α-cristobalite SiO2(101) with 4.9 single silanols per nm², C atom (in C4H12NOSi; bonded to 2 H, N and C; one of 2 alike) of the adsorbed product of the step O-SiH2(NEt2)* + N2O → O-SiH(NEt2)(OH)* + N2 (earlier: SiH2(NEt2)2 binds at O-H and loses NEt2 as HNEt2), coverage 0.61 per nm²
functional: r2SCAN+rVV10
remark: the product may have lower forms
bond length C-H: 1.09 Å
bond length C-N: 1.48 Å
bond length C-C: 1.52 Å
height above the adsorbate-free surface's top heavy atom: 1.7 Å

bare Si(100), with buckled dimers (p(2×2)), C atom (in CH3; bonded to 3 H, and to Si of the surface) of reacted AlMeCl2 (split into AlCl2 (on Si) and CH3 (on Si)), coverage 0.85 per nm²
functional: r2SCAN+rVV10
remark: other products may be lower
bond length C-H: 1.09 Å
bond length C-Si (to the surface): 1.88 Å
height above the adsorbate-free surface's top heavy atom: 1.5 Å

bare (110)-oriented tungsten surface, C atom (in C8H8O2Ru; bonded to H, 2 C and Ru; one of 4 alike) of reacted tricarbonyl(1,3-cyclohexadiene)ruthenium (split into C8H8O2Ru (on W) and CO (on W)), adsorbed at an areal density of 0.88/nm²
functional: r2SCAN+rVV10
remark: other products may be lower
bond length C-H: 1.08 Å
shortest bond length C-C: 1.40 Å
longest bond length C-C: 1.50 Å
bond length C-Ru: 2.38 Å
height above the adsorbate-free surface's top heavy atom: 3.7 Å

bare non-crystalline InGaZnO$_{4}$, C atom (in C5H5; bonded to H and 2 C; one of 4 alike) of reacted MgCp2 (split into C5H5Mg (on O and Zn) and C5H5 (on In)), adsorbed at an areal density of 0.86/nm²
functional: r2SCAN+rVV10
remark: one small patch, and a learned potential made the glass; other products may be lower
bond length C-H: 1.08 Å
shortest bond length C-C: 1.37 Å
longest bond length C-C: 1.44 Å
height above the adsorbate-free surface's top heavy atom: 0.9 Å

($\bar{1}$11)-oriented monoclinic HfO$_{2}$ after surface hydroxylation (2.3 × 10¹⁴ terminal and 2.3 × 10¹⁴ bridging OH groups/cm²), C atom (in C4H10O3P; bonded to 2 H, C and P) of reacted BuPO3H2 (split into C4H10O3P (on Hf) and H (on O)), adsorbed at an areal density of 0.76/nm²
functional: r2SCAN+rVV10
remark: other products may be lower
bond length C-H: 1.09 Å
bond length C-C: 1.53 Å
bond length C-P: 1.79 Å
height above the adsorbate-free surface's top heavy atom: 2.5 Å

bare TiN (100) substrate, C atom (bonded to H and 2 C, and to Ti of the surface) of intact adsorbed CoCp(CO)2, adsorbed at an areal density of 0.86/nm²
functional: r2SCAN+rVV10
remark: partly dissociated, with a bond stretched by over 18%
bond length C-H: 1.09 Å
bond length C-C: 1.44 Å
bond length C-Ti (to the surface): 2.31 Å
height above the adsorbate-free surface's top heavy atom: 2.3 Å

clean (010)-oriented NiSi surface (Pnma convention, b shorter than a and c), C atom (bonded to 3 H and Ga; one of 2 alike) of intact adsorbed GaMe3, adsorbed at an areal density of 0.89/nm²
functional: r2SCAN+rVV10
remark: the thin slab distorts; the surface is metastable, as it has a lower form; at best metastable, as a reacted form is lower
bond length C-H: 1.09 Å
bond length C-Ga: 1.98 Å
height above the adsorbate-free surface's top heavy atom: 3.1 Å

(2×2)-O/Ru(0001) (0.25 ML, hcp hollow), C atom (in C7H9; bonded to 3 H and C) of the adsorbed product of the step Ru(EtCp)2 → Ru(EtCp)* + EtCp*, adsorbed at an areal density of 0.99/nm²
functional: r2SCAN+rVV10
remark: the product may have lower forms
bond length C-H: 1.09 Å
bond length C-C: 1.53 Å
height above the adsorbate-free surface's top heavy atom: 3.2 Å

amorphous Al$_{2}$O$_{3}$ with a surface fluorine density of 7.2 nm⁻², C atom (bonded to 3 H and C) of intact adsorbed EtOH, adsorbed at an areal density of 0.90/nm²
functional: r2SCAN+rVV10
remark: one small patch, and a learned potential made the glass; the surface is metastable, as it has a lower form
bond length C-H: 1.09 Å
bond length C-C: 1.50 Å
height above the adsorbate-free surface's top heavy atom: 0.9 Å

Mo(110), with half a layer of O in threefold hollows (2×1), C atom (in C4H9S; bonded to 2 H and 2 C; one of 2 alike) of reacted BuSH (split into C4H9S (on Mo) and H (on Mo)), coverage 0.89 per nm²
functional: r2SCAN+rVV10
remark: other products may be lower
bond length C-H: 1.10 Å
shortest bond length C-C: 1.52 Å
longest bond length C-C: 1.53 Å
height above the adsorbate-free surface's top heavy atom: 2.9 Å

gaseous isopropoxodimethylgallium (GaMe2(OiPr)), C atom (bonded to 3 H and C; one of 2 alike), isolated, in vacuum
functional: r2SCAN+rVV10
bond length C-H: 1.09 Å
bond length C-C: 1.52 Å

bare (111)-oriented copper surface, C atom (bonded to H, N and C; one of 2 alike) of intact adsorbed pyridine, adsorbed at an areal density of 1.14/nm²
functional: r2SCAN+rVV10
bond length C-H: 1.09 Å
bond length C-N: 1.34 Å
bond length C-C: 1.38 Å
height above the adsorbate-free surface's top heavy atom: 2.9 Å